Calculated properties

Formula, Symmetry, System, Method, Remark, Result
HfZr3SiC2, Cmcm, -, r²SCAN, -, polycrystalline transverse sound velocity 3.761 km/s; ΘD (elastic) 493.1 K
AlV2C MAX phase, -, "Y(V) center, substituted fraction x = 1/16", HSE, -, DOS near EF (about ±0.4 eV) 0.382 states/eV per atom
Ag3Au2La4, P-3m1, -, BLYP, -, DOS near EF (about ±0.2 eV) 0.805 states/eV per atom
ScSb5Se6Te3, Cm, "2D slab, 1-layer", PET-OMAD-S+D3(BJ) (machine-learned potential), -, E_form -0.32 eV atom⁻¹
Hg2CdZn3S6, P1, -, GGA-PBEsol, doubtful, mean high-frequency relative permittivity 7.251; orientationally averaged refractive index in the long-wavelength limit 2.693
MgRu2Al3, P4/mmm, "(110) surface, 8.7 Å film", LDA, -, DOS near EF (about ±0.2 eV) 0.536 states/eV per atom
MnCrSc2CSi2, Cm, -, GGA-PBEsol, -, magnetic moment per atom 0.04 μB/atom
ordered Fe2Ga0.5Al2.5, P4/mmm, "(110) facet, 4.1 Å thick", PBEsol+SOC, -, magnetic moment per atom 0.83 μB/atom
ZnCuHfMg, F-43m, "(110) facet, 9.0 Å thick", HSE, -, work function 4.21 eV
Ga19Al2Ir6Sc3, P1, middle dopant pair, HSE, doubtful: it includes the strain energy of another functional's geometry, energy change ΔE on forming the pair from isolated defects -0.260 eV
BaSr2CaMg4Co4Ga8, I4/mmm, -, r²SCAN, -, DOS near EF (about ±0.4 eV) 0.519 states/eV per atom; ΔE_mix vs. P4/mmm BaSrMg2Co2Ga4 and P4/mmm SrCaMg2Co2Ga4 1.980 meV/atom
NbZrPb2O6, R3m, "Cu(Pb) center (site 1 of 2), substituted fraction x = 1/8", optB88-vdW, doubtful: it includes the strain energy of another functional's geometry, ΔE_sub 1.16 eV
ordered Cd0.25Zn0.75O, P2_1, -, r²SCAN, -, a 5.730 Å; b-axis lattice constant 5.524 Å; lattice constant c 6.719 Å
Mo3TaSe4Te4, P1, "neutral Te(Se) center (site 2 of 4), 24-atom host supercell", optB88-vdW, -, DOS near EF (about ±0.4 eV) 0.308 states/eV per atom
GaIn4Mg6Ba6Ge, P-62m, -, PET-MAD-S 1.6 (machine-learned potential), -, G_Hill 13.57 GPa; polycrystalline Young's modulus (Hill) 35.00 GPa; elastic stiffness constant C11 39.45 GPa; elastic stiffness constant C12 15.13 GPa; elastic stiffness constant C13 26.05 GPa; elastic stiffness constant C33 42.01 GPa
In2HgCu2S5, Cm, "(010) facet, 5.9 Å thick", HSE, doubtful: it includes the strain energy of another functional's geometry, γ_surf 0.51 J/m^2
NbTaZrN, P4mm, -, SevenNet-l3i5 (machine-learned potential), -, volume 15.7 Å³/atom
perovskite TiYO3, Pnma, "W(Ti) center, substituted fraction x = 1/8", WC, "doubtful: differences from other cells or methods may come from unequal k-meshes, smearings or other settings", maximum spin magnetic moment on a single atom 1.128 μ_B
GaNiFe2, P4/mmm, "neutral v(Ga) center, 32-atom host supercell", GGA-PBEsol, -, DOS near EF (about ±0.4 eV) 0.846 states/eV per atom; spin polarisation in the vicinity of the Fermi level -46.38 %; net spin magnetisation per cell 40.74 μ_B; maximum spin magnetic moment on a single atom 2.478 μ_B
MnGeCl4, C2/m, "neutral Cu(i) center, 36-atom simulation cell, with respect to the elemental phases", MACE-MPA-0 (machine-learned potential), doubtful: it includes the strain energy of another functional's geometry, E_form 1.79 eV
Mo2VB2, P4/mbm, "(101) facet, 5.5 Å thick", GGA-PBEsol, -, work function 4.10 eV
Ba5Nb4O15, P-3m1, "Co substituting for Nb (3-fold site), 1 in 4", EV93, -, computed electronic gap between occupied and empty levels 0.000 eV
delafossite PdRhO2, -, "(10-10) facet, 3.5 Å thick", MS-PBEl, -, DOS near EF (about ±0.2 eV) 0.892 states/eV per atom
InIr2W, P4/mmm, "(110) facet, 4.0 Å thick", r²SCAN, -, average nearest-neighbor distance ⟨dNN⟩ 2.613 Å; slab thickness d between the centres of the outermost atoms 2.539 Å; shortest interatomic distance 2.519 Å